Calculations on an O atom (bonded to 1 Ga and 3 Zn; 3.24 Å from the defect) at interstitial H (charge -1; as a hydroxyl; nearest metals Ga at 2.2 Å, Ga at 2.5 Å, Ga at 2.7 Å, Zn at 2.8 Å and In at 3.0 Å) in amorphous InGaZnO4 with LAK on r2SCAN geometries (remark: such values missed their lab check; a learned potential made the glass; metals trap two of the electrons, and in HSE06 such forms are almost never as stable as charge +1; includes a lasting rearrangement of the glass) yield a ¹⁷O QCC (C_Q) of 3.53 MHz.

With DFT-r2SCAN, we obtain for an O atom (bonded to 3 Ga; 2.82 Å from the defect) at an O vacancy holding one H (charge +1; as H on metal; the missing O was bonded to 1 In and 2 Ga; nearest metals Ga at 1.9 Å, Ga at 2.0 Å, In at 2.3 Å, In at 3.3 Å and Ga at 3.5 Å) in amorphous In-Ga oxide (In:Ga = 1:2) (remark: such values missed their lab check; a learned potential made the glass) a ¹⁷O QCC (C_Q) of 6.18 MHz and an EFG asymmetry parameter η of 0.16.

Calculations on an O atom (bonded to 3 Ga at 1.87 to 1.90 Å) in a-InGaZnO (In:Ga:Zn = 3:1:1) (pristine structure from quench run 3) with HSE06 on r2SCAN geometries (remark: such values missed their lab check; a learned potential made the glass) yield a ¹⁷O QCC (C_Q) of 6.47 MHz.

With LAK on r2SCAN geometries, we obtain for an O atom (bonded to 2 In, 1 Ga and 1 Zn; 3.97 Å from the defect) at an O vacancy (charge +2; the missing O was bonded to 4 In; nearest metals In at 2.0 Å, In at 2.3 Å, In at 2.4 Å, In at 2.4 Å and Ga at 3.3 Å) in a-InGaZnO (In:Ga:Zn = 3:1:2) (remark: such values missed their lab check; a learned potential made the glass; includes a lasting rearrangement of the glass) a ¹⁷O QCC (C_Q) of 3.20 MHz.

Calculations on an O atom (bonded to 2 In and 1 Ga; 3.81 Å from the defect) at an O vacancy holding one H (charge +1; as H on metal; the missing O was bonded to 3 In; nearest metals In at 1.9 Å, In at 2.2 Å, In at 2.8 Å, In at 3.3 Å and In at 3.6 Å) in a-InGaZnO (In:Ga:Zn = 10:1:1) with DFT-r2SCAN (remark: such values missed their lab check; a learned potential made the glass) yield a ¹⁷O QCC (C_Q) of 4.88 MHz and an EFG asymmetry parameter η of 0.39.

With DFT-r2SCAN, we obtain for an O atom (bonded to 3 In and 1 Ga at 2.07 to 2.20 Å) in amorphous In-Ga-Zn oxide (In:Ga:Zn = 2:1:1) (defect-free, quenched sample 6) (remark: such values missed their lab check; a learned potential made the glass) a ¹⁷O QCC (C_Q) of 3.25 MHz and an EFG asymmetry parameter η of 0.74.

With LAK on r2SCAN geometries, we obtain for an O atom (bonded to 2 In and 2 Zn; 2.28 Å from the defect) at an O vacancy (charge +2; the missing O was bonded to 1 In, 1 Ga and 2 Zn; nearest metals Zn at 2.0 Å, Zn at 2.3 Å, In at 2.6 Å, Ga at 2.9 Å and Ga at 3.2 Å) in a-InGaZnO (In:Ga:Zn = 5:1:3) (remark: such values missed their lab check; a learned potential made the glass; includes a lasting rearrangement of the glass) a ¹⁷O QCC (C_Q) of -1.44 MHz.

With HSE06 on r2SCAN geometries, we obtain for an O atom (bonded to 3 In and 1 Zn at 2.01 to 2.27 Å) in a-InZnO (In:Zn = 5:1) (pristine structure from quench run 2) (remark: such values missed their lab check; a learned potential made the glass) a ¹⁷O QCC (C_Q) of 5.44 MHz.

With DFT-r2SCAN, we obtain for an O atom (bonded to 1 In and 2 Ga; 3.83 Å from the defect) at interstitial H (charge +1; as a hydroxyl; nearest metals In at 2.7 Å, In at 2.7 Å, Ga at 2.8 Å, In at 2.8 Å and In at 2.9 Å) in amorphous In-Ga oxide (In:Ga = 1:1) (remark: such values missed their lab check; a learned potential made the glass; includes a lasting rearrangement of the glass) a ¹⁷O QCC (C_Q) of 5.00 MHz and an EFG asymmetry parameter η of 0.42.